Simulation summary

alpha-stannous oxide (space group P4/nmm)
functional: r²SCAN
formation energy from the elements: -1.4 eV/atom
experiment: formation enthalpy -68.4 kcal/mol (single crystal, 298 K)

NaBaH3 (space group Pm-3m)
functional: r²SCAN
formation energy from the elements: -0.5 eV/atom

NaSn2N3 (space group Cmc2_1)
functional: r²SCAN+rVV10
formation energy from the elements: -0.1 eV/atom

LaIr2 (space group Fd-3m)
functional: r²SCAN
formation energy from the elements: -0.8 eV/atom

EuOsB4 (space group Cmmm)
functional: r²SCAN
formation energy from the elements: -0.4 eV/atom

BaPdBr6 (space group R-3)
functional: rev-vdW-DF2
formation energy from the elements: -1.0 eV/atom

KYS2 (space group R-3m)
functional: GGA-PBE
formation energy from the elements: -1.9 eV/atom

Al2SnO(BO3)2 (space group R-3)
functional: r²SCAN+rVV10
formation energy from the elements: -2.6 eV/atom

LaGeSi (space group I41md)
functional: r²SCAN
formation energy from the elements: -0.7 eV/atom

Zn2(NH2)As (space group Cmcm)
functional: r²SCAN
formation energy from the elements: -0.2 eV/atom

Cs2AgAuBr6 (space group I4/mmm)
functional: r²SCAN+rVV10
formation energy from the elements: -1.1 eV/atom

In3I2Cl (space group C2/m)
functional: r²SCAN+rVV10
formation energy from the elements: -0.7 eV/atom

PdAs2H (space group Pmna)
functional: r²SCAN
formation energy from the elements: -0.1 eV/atom

Li2Si3B2O10 (space group C2)
functional: r²SCAN
formation energy from the elements: -2.8 eV/atom

TlSnTeBr (space group Pmm2)
functional: r²SCAN
formation energy from the elements: -0.5 eV/atom

HgPtS2 (space group I4_1/a)
functional: r²SCAN+rVV10
formation energy from the elements: -0.3 eV/atom

Li4Ge3Te6 (space group C2)
functional: r²SCAN+rVV10
formation energy from the elements: -0.5 eV/atom

RhReAs2Te2 (space group P2_1)
functional: r²SCAN
formation energy from the elements: -0.3 eV/atom

KF3 (space group Pnnm)
functional: r²SCAN
formation energy from the elements: -1.6 eV/atom

NaCaIBr2 (space group Cmcm)
functional: r²SCAN+rVV10
formation energy from the elements: -1.9 eV/atom

KCu4Se4 (space group Fm-3)
functional: r²SCAN+rVV10
formation energy from the elements: -0.4 eV/atom

Li2PdPt (space group R3m)
functional: r²SCAN
formation energy from the elements: -0.5 eV/atom

LiNiH (space group P4/mmm)
functional: r²SCAN
formation energy from the elements: -0.1 eV/atom

CsGa2OF5 (space group I4_1md)
functional: HSE06
formation energy from the elements: -2.7 eV/atom

Pt2CuB (space group Cmcm)
functional: r²SCAN
formation energy from the elements: -0.3 eV/atom

La2PI2 (space group P-3m1)
functional: optB86b-vdW
formation energy from the elements: -1.6 eV/atom

MgNb2S4 (space group Pm)
functional: r²SCAN
formation energy from the elements: -1.4 eV/atom

KThSe4 (space group Cmmm)
functional: GGA-PBEsol
formation energy from the elements: -1.2 eV/atom

Ti3Ru2CuSb3 (space group Imm2)
functional: r²SCAN
formation energy from the elements: -0.6 eV/atom

InAlSe3 (space group R3m)
functional: r²SCAN
formation energy from the elements: -0.8 eV/atom

antiperovskite Sc3SnC
functional: GGA-PBE
formation energy from the elements: -0.8 eV/atom

C15 TiCo2 (space group Fd-3m)
functional: r²SCAN
formation energy from the elements: -0.2 eV/atom